Computed values

formula, system, functional, remark, result
a-Ga-Zn-O (cation ratio Ga:Zn = 2:1), "O atom (bonded to 3 Ga at 1.79 to 2.02 Å), defect-free, quenched sample 6", r²SCAN, such values missed their lab check; a learned potential made the glass, quadrupole coupling C_Q of ¹⁷O 5.20 MHz; field-gradient asymmetry η 0.66
amorphous In-Ga-Zn-O (In:Ga:Zn = 1:3:2), "O atom (bonded to 1 In and 2 Ga; 2.52 Å from the defect) at interstitial H (charge -1; as H on metal; nearest metals Zn at 1.8 Å, In at 2.0 Å, Zn at 2.6 Å, Ga at 2.8 Å and Ga at 2.9 Å)", LAK on r²SCAN geometries, such values missed their lab check; a learned potential made the glass; usually not the lowest form at this charge, quadrupole coupling C_Q of ¹⁷O 4.50 MHz
amorphous In-Ga-Zn-O (In:Ga:Zn = 3:1:2), "O atom (bonded to 1 In, 1 Ga and 2 Zn; 2.60 Å from the defect) at interstitial H (charge +1; as a hydroxyl; nearest metals In at 2.4 Å, In at 2.4 Å, Ga at 2.4 Å, Zn at 2.6 Å and Zn at 3.2 Å)", HSE06 on r²SCAN geometries, such values missed their lab check; a learned potential made the glass, quadrupole coupling C_Q of ¹⁷O -4.50 MHz
a-Ga-Zn-O (cation ratio Ga:Zn = 1:2), "O atom (bonded to 1 Ga and 2 Zn; 2.87 Å from the defect) at an O vacancy holding two H (charge 0; as two H on metals; the missing O was bonded to 1 Ga and 3 Zn; nearest metals Ga at 1.7 Å, Zn at 2.2 Å, Zn at 2.4 Å, Zn at 2.5 Å and Zn at 3.3 Å)", LAK on r²SCAN geometries, such values missed their lab check; a learned potential made the glass; includes a lasting rearrangement of the glass, quadrupole coupling C_Q of ¹⁷O 4.47 MHz